formula; system; functional; remark; result
a free-standing (100) film of 6 cation layers cut from polar orthorhombic (Pca21) Hf0.5Zr0.5O2; polar axis c, Hf and Zr in alternate planes, with 1 NH3 taken up on each face per 26 Å² cell; r2SCAN on r2SCAN+rVV10 geometries; "not checked against measurements; the bare film is only metastable"; adsorption energy per NH3 relative to the bare film (negative if favorable) -1.132 eV
antipolar o-ZrO2 (100) film (Pbca, freestanding, 6 cation layers thick); indexed with a = 10.1 Å, b = 5.3 Å, c = 5.1 Å, coverage of 2 HF per 27 Å² on each surface; one-shot HSE06 on r2SCAN+rVV10 orbitals and geometries; "not checked against measurements; the bare film is only metastable"; adsorption energy per HF relative to the bare film (negative if favorable) -2.143 eV
antipolar o-HfO2 (100) film (Pbca, freestanding, 6 cation layers thick); indices based on a 10.0 × 5.2 × 5.0 Å unit cell, F substituted for 2 O per 26 Å² on each face, 2 F per O removed; HSE06 on r2SCAN+rVV10 geometries; "not checked against measurements; the bare film is only metastable"; "ΔE per O → 2 F exchange vs. the bare slab (HF in, H2O out, negative if favorable) -2.391 eV; Δ(E_vac − E_VBM) relative to the bare film (bulk VBM, mean of the two faces) -0.06 eV"